Simulation summary

r2SCAN+SOC gives the (010) face of orthorhombic CaPtAl [Pbcm] (t_film = 11.3 Å) a work function Φ of 3.38 eV.
PBEsol gives a (10-10)-oriented slab of Sr2Pt3Zn6 (ca. 13 Å thick, in the ordered crystal's own setting, outermost Pt sites occupied by Pd) a work function Φ of 3.21 eV.
N12 gives the (110) face of tetragonal Ba3Mg2 [P4/mmm] (t_film = 12.1 Å) a work function Φ of 2.22 eV.
HSEsol predicts that a (11-20)-oriented slab of MoRuGe (ca. 8 Å thick, in the ordered crystal's own setting, outermost Ru sites occupied by W) has a work function Φ of 4.79 eV.
PBEsol predicts that the (11-20) face of rhombohedral LaAuCu2 [R3m] (t_film = 4.3 Å) has a work function Φ of 3.99 eV.
SOGGA gives the (110) face of tetragonal CaPb [P4/mmm] (t_film = 10.1 Å) a work function Φ of 2.91 eV.
r2SCAN predicts that a (001)-oriented slab of Rh3Ni4 (film thickness ~12 Å, {100}-oriented with respect to the parent cubic axes, Co in place of the outermost Rh) has a work function Φ of 4.29 eV.
PBEsol predicts that the (110) face of tetragonal Mg3Zn2Sn [P4/mmm] (t_film = 7.0 Å) has a work function Φ of 4.00 eV.
r2SCAN gives the (010) face of orthorhombic Ga5Ge [Cmmm] (t_film = 6.0 Å) a work function Φ of 4.60 eV.
r2SCAN gives a (110)-oriented slab of Mn2As (about 8 Å thick, with copper in place of the outermost manganese) (remark: doubtful) a work function Φ of 4.11 eV.
WC predicts that the (110) surface of Cu2STe [I-42d] (7.7 Å film) has a work function Φ of 5.30 eV.
PBEsol predicts that neutral antisite Nb on the Mo sublattice (Nb(Mo)) (next to 6 Se) in a sheet of NbMo4SSe9 (30 atoms per supercell) (remark: doubtful) has a work function Φ of 5.50 eV.
PBEsol predicts that the (11-20) face of rhombohedral Sr2PtNiO6 [R-3] (t_film = 8.3 Å) has a work function Φ of 5.59 eV.
PBEsol gives the (11-20) surface of AlB2-type HfB2 [P6/mmm] (6.3 Å film) a work function Φ of 4.31 eV. As measured, HfB2 (P6/mmm) has a work function of 3.5 eV (thermionic emission).
r2SCAN gives the (100) face of tetragonal La2Pd2In [P4/mbm] (t_film = 3.9 Å) a work function Φ of 2.54 eV.
r2SCAN predicts that an isolated sheet of HfZrTaSe6 has a work function Φ of 5.06 eV.
rev-vdW-DF2 predicts that the (110) face of tetragonal Cd4SnS5 [I4/mmm] (t_film = 10.9 Å) has a work function Φ of 4.72 eV.
HSE06 gives a (110) film of ScHf3Pt2 (about 8 Å thick (on the ordered crystal's own axes), with Y for the outermost Sc) a work function Φ of 3.04 eV.
HSEsol predicts that a (110) film of RuCo2Al (about 8 Å thick, with Pt for the outermost Al) (remark: doubtful) has a work function Φ of 5.03 eV.
PBEsol gives a (100)-oriented slab of ScHfSn (~8 Å slab cut parallel to the {110} planes of the tetragonal parent structure) a work function Φ of 3.79 eV.
r2SCAN gives the (11-20) face of rhombohedral BaNi3 [R-3m] (t_film = 8.1 Å) (remark: doubtful: the cells may be in different spin or electronic states, so their differences needn't come from the stated change) a work function Φ of 2.96 eV.
r2SCAN predicts that the (110) surface of Co5InAl4 [P4/mmm] (8.0 Å film) has a work function Φ of 4.80 eV.
HSE06 predicts that a (100) film of AuIn8Bi2 (about 8 Å thick (on the ordered crystal's own axes)) has a work function Φ of 3.72 eV.
HSE06 gives the (010) face of orthorhombic VHf3NbC5 [Imm2] (t_film = 4.5 Å) a work function Φ of 3.06 eV.
HISS gives the (11-20) surface of PdAu3In3Sn3 [P3m1] (6.7 Å film) a work function Φ of 4.40 eV.
rev-vdW-DF2 gives the (10-10) face of hexagonal Zr3Rh2PdAl3 [P-62m] (t_film = 18.5 Å) a work function Φ of 4.11 eV.
HSE06 gives the (010) face of orthorhombic Rb2PdPtO4 [Amm2] (t_film = 4.9 Å) a work function Φ of 3.30 eV.
HSE06 predicts that the (0001) surface of La2Pd6P [R-3m] (17.0 Å film) has a work function Φ of 4.07 eV.
r2SCAN predicts that the (100) face of orthorhombic Sr3As2 [Immm] (t_film = 9.1 Å) has a work function Φ of 2.94 eV.
PBEsol predicts that the (110) surface of ScSbSe [P4/nmm] (8.0 Å film) has a work function Φ of 3.91 eV.
PBEsol predicts that the (11-20) face of hexagonal Hf2GeN [P63/mmc] (t_film = 6.4 Å) has a work function Φ of 3.88 eV.
r2SCAN predicts that the (110) surface of FeRh2Al3 [P4/mmm] (8.3 Å film) has a work function Φ of 4.78 eV.